[r2SCAN with HSE06 band edges] monoclinic MgTi2O10P2 (space group P2_1/c), substitutional Al on the Mg site, Δμ at the growth limit of lowest defect ΔH_f (remark: further charges may be stable): defect formation energy at mid-gap = -0.93 eV
[DFT-r2SCAN] cubic Zr3HfN4 (space group Pm-3m), (110) surface, terminated by a half-occupied layer of Zr2N2, with HfZrN2 beneath: tensile surface stress τ averaged over in-plane directions = 2.6 N/m
[DD-RSH-CAM] orthorhombic LaSi2P6 (space group Cmc2_1), substitutional Se on the P site, site 8b, x/a = 0.21, y/b = 0.12, z/c = 0.04: (1+/1−) charge transition level above the VBM = 1.23 eV, (1+/1−) charge transition level below the CBM = 0.20 eV
[PBE0] zircon-type ZrSiO4, defect pair of substitutional P on the Si site and a Si monovacancy (remark: P_Si–v_Si can rearrange into a lower defect; the host may rearrange around v_Si(-1); v_Si can rearrange into a lower defect): E_b (isolated defects minus complex) for (P_Si-V_Si)⁰ formed from P_Si¹⁺ + V_Si¹⁻ = 0.09 eV
[DFT-HSE06] monoclinic Zn2BO4H (space group P2_1), (10-1) surface, OH-terminated, with Zn beneath, from the bulk band edges: ionization potential = 6.50 eV
[DFT-r2SCAN] Cu2HfIn (space group Fm-3m), neutral In vacancy, In-rich (remark: ends as Cu on In's site beside a vacancy of Cu): unrelaxed defect formation energy = 2.79 eV, Δμ_tot = 0.0 Bohr magnetons
[r2SCAN+rVV10 with HSE06 band edges] monoclinic SiSeS (space group P2_1/c), substitutional F on the Se site, Δμ at the growth limit of lowest defect ΔH_f: formation energy E_f of the defect with charge +1 for a Fermi level at the top of the valence band = 0.16 eV, formation energy E_f of the defect with charge 0 for a Fermi level at the top of the valence band = 1.74 eV, formation energy E_f of the defect with charge -1 for a Fermi level at the top of the valence band = 3.96 eV
[r2SCAN with HSE06 band edges] ZnSeO3 (space group Pnma), Cu on Zn's site: number of singly occupied orbitals in the +1 charge state = 2, number of singly occupied orbitals in the 0 charge state = 1, number of singly occupied orbitals in the -1 charge state = 0.00
[DFT-r2SCAN] wurtzite AlN (space group P63mc), Ge on Al's site next to a vacancy of N: E_b (isolated defects minus complex) for (Ge_Al-V_N)³⁺ formed from Ge_Al¹⁺ + V_N²⁺ = -0.84 eV, E_b (isolated defects minus complex) for (Ge_Al-V_N)²⁺ formed from Ge_Al¹⁺ + V_N¹⁺ = 0.09 eV, E_b (isolated defects minus complex) for (Ge_Al-V_N)¹⁺ formed from Ge_Al¹⁺ + V_N⁰ = 1.34 eV, E_b (isolated defects minus complex) for (Ge_Al-V_N)⁰ formed from Ge_Al¹⁺ + V_N¹⁻ = 2.73 eV, E_b (isolated defects minus complex) for (Ge_Al-V_N)²⁻ formed from Ge_Al¹⁻ + V_N¹⁻ = 2.84 eV
[r2SCAN+rVV10 with HSE06 band edges] orthorhombic Hg2MgSe3 (space group Imm2), Se monovacancy, 4d position, fractional coordinates 0, 0.16, 0.25, optimal growth conditions for forming this defect (remark: further charges may be stable): formation energy E_f of the defect with charge +2 for a Fermi level at the top of the valence band = 0.01 eV, formation energy E_f of the defect with charge 0 for a Fermi level at the top of the valence band = 1.44 eV
[DFT-r2SCAN] orthorhombic MoO3 (space group Pna2_1), (110) surface, terminated by 2 O, with Mo2O3 beneath, from the bulk band edges: ionization potential = 8.10 eV; vs measured: MoO3 (Pnma): ionisation energy = 9.5 eV
[DFT-r2SCAN] Ba4Ti11O26 (space group P1), neutral Ba vacancy, site 1a at 0.49 0.99 1.0, Ba-rich: energy of formation = 9.08 eV
[DFT-HSE06] Rb3AsO4 (space group Pnma), (100) surface, ending in O over 2 Rb, from the bulk band edges: ionization potential = 6.38 eV
[DFT-HSE06] rhombohedral In4CdP4Se (space group R3m), (11-20) surface, In4CdP4Se-terminated, with In4CdP4Se beneath, from the bulk band edges: ionization potential = 5.61 eV
[DFT-r2SCAN] In3AlP4 (space group P-43m), self-trapped electron (remark: no self-trapped carrier was found): self-trapping energy = 0.00 eV
[DFT-r2SCAN] orthorhombic NiGe (space group Pnma), dilute-limit Rh incorporation (remark: it replaces Ni): heat of solution ΔH_sol at the solubility limit = 0.00 eV, volume change = 3.8 Å³ per solute atom
[DFT-r2SCAN] orthorhombic NiTaB (space group Cmcm), (110) surface, Ta-terminated, with Ni beneath: tensile surface stress τ averaged over in-plane directions = 1.4 N/m
[PBE0] m-ZrO2, defect pair of substitutional Mg on the Zr site and substitutional Si on the Zr site (remark: some electrons of Mg_Zr–Si_Zr(-3) may be the host's own): (2−/3−) charge transition level above the VBM = 5.43 eV
[DFT-r2SCAN] monoclinic Tm2OS2 (space group P2_1/c), (001) surface, S-terminated, with S and O beneath: change in distance of the outermost S atoms from the slab midplane on relaxation = -0.01 Å
[DFT-HSE06] alpha-quartz SiO2 (space group P3221), C on Si's site next to N on O's site (remark: C_Si–N_O(+2) has rearranged away from the named sites): E_b (isolated defects minus complex) for p-type limit, E_F = E_v = 1.75 eV
[r2SCAN with HSE06 band edges] SrCu2O4 (space group I41/a), Sr vacancy (remark: further charges may be stable): (2+/0) charge transition level above the VBM = 0.77 eV, (2+/0) charge transition level below the CBM = 1.54 eV, (0/2−) charge transition level above the VBM = 1.25 eV, (0/2−) charge transition level below the CBM = 1.07 eV
[r2SCAN with HSE06 band edges] stannite-type ZnCu2GeSe4, Cu monovacancy: (0/1−) charge transition level above the VBM = 0.04 eV, (0/1−) charge transition level below the CBM = 0.76 eV
[DFT-HSE06] wurtzite GaN (space group P63mc), Sc on Ga's site next to interstitial Ga (remark: Sc_Ga–Ga_i(+3) has rearranged away from the named sites): E_b (isolated defects minus complex) for p-type limit, E_F = E_v = 1.38 eV, E_b (isolated defects minus complex) for E_F = E_v + E_g/2 = 1.38 eV
[r2SCAN with HSE06 band edges] kieserite (MgSO4·H2O), H monovacancy (remark: further charges may be stable): (0/1−) charge transition level above the VBM = 1.80 eV, (0/1−) charge transition level below the CBM = 5.87 eV
[DFT-r2SCAN] BaNbRhAs2 (space group I-4m2), (103) surface, ending in half a plane of Rh over Nb and, on the other side, ending in half a plane of Rh over As: averaged surface energy E_surf = 0.97 J m-2, mean tensile surface stress τ (in-plane average) = 0.4 N/m
[DFT-HSE06] cubic ZnTe (space group F-43m), substitutional Cl on the Te site (remark: shallow levels aren't counted): highest thermodynamically stable charge state = 1 e
[DFT-r2SCAN] RbC2N7O6 (space group P-1), (001) surface, ending in O over N: tensile surface stress τ averaged over in-plane directions = 0.1 N/m
[DFT-r2SCAN] theta-Al2O3: energy above the ground-state hull = 21 meV per atom, energy of cohesion = 6.43 eV per atom, ρ_calc = 3.62 g cm⁻³; vs measured: density = 3.56 g/cm³ (θ, 293 K); Al2O3 (phase not stated): cohesive energy = 3077 kJ/mol, or 6.378 eV per atom (atomization enthalpy at 298 K, from tabulated formation and atomization enthalpies, thermochemical cycle)
[r2SCAN with HSE06 band edges] tetragonal Ag2BaO2 (space group I4_1/amd), O monovacancy: (2+/1+) charge transition level above the VBM = 0.58 eV, (2+/1+) charge transition level below the CBM = 2.48 eV, (1+/0) charge transition level above the VBM = 1.16 eV, (1+/0) charge transition level below the CBM = 1.90 eV, (0/2−) charge transition level above the VBM = 2.97 eV, (0/2−) charge transition level below the CBM = 0.09 eV
[DFT-HSE06] double perovskite MgLa2GeO6, Ge-on-Mg antisite: (2+/0) charge transition level above the VBM = 4.27 eV, (2+/0) charge transition level below the CBM = 1.72 eV, (0/2−) charge transition level above the VBM = 5.58 eV, (0/2−) charge transition level below the CBM = 0.42 eV
[DFT-HSE06] orthorhombic SnIn2O5 (space group Cmcm), H in an interstitial position: (1+/0) charge transition level above the VBM = 2.89 eV, (1+/0) charge transition level below the CBM = 0.03 eV
[r2SCAN with HSE06 band edges] CuIn2PS2 (space group I-4m2), Mg on In's site, in the growth that favours it most: formation energy E_f of the defect with charge 0 for a Fermi level at the top of the valence band = 1.52 eV, formation energy E_f of the defect with charge -1 for a Fermi level at the top of the valence band = 1.57 eV